First-principles data

Pd(111)–KCl(001) (rock salt type) interface by r2SCAN+rVV10 (remark: this method failed a lab check: a work of adhesion's change between two substrates) -> work of separation (WoS) 0.55 J m⁻², effective work of adhesion min(W$_{sep}$, 2γ_metal) 0.55 J m⁻², Young–Dupré contact angle 135 °
I4/mmm TiAl3(001) on F-43m HfPdSn(110) by r2SCAN+rVV10 -> shortest interatomic distance across the interface 2.55 angstrom, interfacial dipole shift 0.16 eV
film of cubic ScAs(100) on perovskite YScO$_{3}$(001) by r2SCAN+rVV10 with HSE06 band edges (remark: this method failed a lab check: a barrier's change between two metals on one substrate) -> electron injection barrier 3.24 eV, hole injection barrier 3.07 eV
P4/nmm CaHCl(001) on Pnma NdGaO3(001) by r2SCAN+rVV10 with HSE06 band edges (remark: 4f levels left out) -> valence band offset of the film with respect to the substrate 1.15 eV, conduction band offset of the film with respect to the substrate 0.40 eV
X$_{1}$-La$_{2}$SiO$_{5}$(010) covered by half-Heusler YNiSb(100) by r2SCAN+rVV10 with HSE06 band edges -> valence band offset of the film with respect to the substrate 3.89 eV, conduction band offset of the film with respect to the substrate -1.95 eV
largely disordered Ca$_{3}$Al electrode on amorphous Al$_{2}$O$_{3}$ by r²SCAN (remark: a learned potential made the glass; this method failed its lab check) -> EWF 3.021 eV
Fm-3m ScN(100) on Immm LiC(101) by r2SCAN+rVV10 with HSE06 band edges -> valence band offset of the film with respect to the substrate 2.66 eV, conduction band offset of the film with respect to the substrate -1.06 eV
tetragonal ScVO$_{4}$(100) with a tetragonal MgF$_{2}$(110) overlayer by r2SCAN+rVV10 -> work of interfacial separation 0.92 J m⁻², shortest interatomic distance across the interface 2.01 angstrom, interfacial dipole shift 0.06 eV
Ge with an amorphous B$_{2}$O$_{3}$ overlayer by dielectric-dependent PBE0 (remark: a learned potential made the glass; this method failed its lab check) -> theoretical E$_{g}$ (insulator) 10.384 eV
Rh in contact with O-terminated diamond(110) by r²SCAN -> interfacial energy per unit area (γ$_{int}$) 2.81 J m⁻²
SrZrO3/PbZrO3 on LaInO3(001) by a dielectric-dependent hybrid + SOC (remark: this method failed a lab check: barrier for electrons) -> conduction band offset of the second layer with respect to the first layer -1.083 eV
monolayer h-BN on Ni(111) by r2SCAN+rVV10 with HSE06 band edges -> electron injection barrier 1.863 eV, hole injection barrier 3.757 eV
MgLa on diamond(001) by r2SCAN with HSE06 band edges (remark: this method failed its lab check) -> electron injection barrier 4.17 eV, hole injection barrier 1.12 eV
SiC(110) (F$\bar{4}$3m) with a monoclinic BaBiO$_{3}$(111) overlayer by r2SCAN+rVV10 -> work of interfacial separation 2.37 J m⁻², shortest interatomic distance across the interface 1.63 angstrom, interfacial dipole shift -0.99 eV
MoSi2-type OsAl$_{2}$(001) with a rock-salt GdSb(100) overlayer by r2SCAN+rVV10 -> shortest interatomic distance across the interface 3.08 angstrom, interfacial dipole shift 0.86 eV
Sn(100)–MoSi-terminated Mo$_{3}$Si(001) (A15 type) interface by r2SCAN+rVV10 -> work of separation (WoS) 1.96 J m⁻², effective work of adhesion min(W$_{sep}$, 2γ_metal) 1.19 J m⁻², Young–Dupré contact angle 0 °, interfacial spacing d 2.39 angstrom